DFT results

- CrBO$_4$ (I$\bar{4}$): r²SCAN (remark: doubtful) reciprocal of the direction-averaged inverse hole effective mass 4.234 m_0
- K2SnSeTe (P21/m): GGA-PBEsol reciprocal of the direction-averaged inverse hole effective mass 0.376 m_0
- Cs$_3$Ag$_2$Cl$_3$IBr (I$\bar{4}$m2): GGA-PBEsol reciprocal of the direction-averaged inverse hole effective mass 0.693 m_0
- Hf$_2$PtS$_3$Se$_3$ (Cm): r²SCAN+rVV10 reciprocal of the direction-averaged inverse hole effective mass 0.416 m_0
- CeTi$_2$O$_6$ (P$\bar{3}$1m): r²SCAN+rVV10 reciprocal of the direction-averaged inverse hole effective mass 2.938 m_0
- CdCl$_2$ (Fdd2): HISS+SOC reciprocal of the direction-averaged inverse hole effective mass 1.230 m_0
- CuAgAu2Ga4O8 (C2/m): r²SCAN reciprocal of the direction-averaged inverse hole effective mass 0.540 m_0, mixing energy relative to AgAu$_3$Ga$_4$O$_8$ and Cu$_3$AgGa$_4$O$_8$ in the R$\bar{3}$m structure 0.093 meV per atom
- KRbCdSiS$_4$ (I222): HSE (remark: doubtful) reciprocal of the direction-averaged inverse hole effective mass 1.817 m_0
- Sr4Ag4Te3SBr4 (I4mm): BEEF-vdW reciprocal of the direction-averaged inverse hole effective mass 0.636 m_0
- Se$_2$PtS$_6$ (C2/m): r²SCAN+D3(BJ) (remark: doubtful) reciprocal of the direction-averaged inverse hole effective mass 0.759 m_0
- Sn$_4$PtS$_3$Se$_7$ (Cm): HISS (remark: doubtful: differences from other cells or methods may come from unequal k-meshes, smearings or other settings) reciprocal of the direction-averaged inverse hole effective mass 0.601 m_0
- HgMg$_2$ZnTe$_4$ (Pmm2): GGA-PBEsol reciprocal of the direction-averaged inverse hole effective mass 0.253 m_0, polycrystalline shear modulus in the Voigt-Reuss-Hill approximation 14.24 GPa, Young's modulus (Voigt–Reuss–Hill average) 38.27 GPa, maximum zone-centre vibrational frequency of the computational cell 262.9 cm-1, mixing energy relative to HgZn$_3$Te$_4$ and HgMg$_3$Te$_4$ in the Pmm2 structure 9.576 meV per atom, ν$_{VRH}$ 0.343
- BaSrZr$_2$O$_6$ (Imm2): WC (remark: doubtful) reciprocal of the direction-averaged inverse hole effective mass 2.467 m_0
- CdInPSe (R3m): GGA-PBEsol reciprocal of the direction-averaged inverse hole effective mass 0.113 m_0, polycrystalline shear modulus in the Voigt-Reuss-Hill approximation 23.25 GPa, Young's modulus (Voigt–Reuss–Hill average) 61.64 GPa, c$_{11}$ 95.27 GPa, c$_{12}$ 42.03 GPa
- Sr$_2$CaPbSe$_4$ (P2/m): HLE17 reciprocal of the direction-averaged inverse hole effective mass 0.780 m_0
- Pb$_4$O$_2$SBr$_2$ (C2/m), 2D slab, 1L: r²SCAN+rVV10 reciprocal of the direction-averaged inverse hole effective mass 0.592 m_0